[DFT-PBEsol] PtAlGa (F-43m) (remark: doubtful): density of states within about 0.4 eV of the Fermi energy = 0.332 states/eV per atom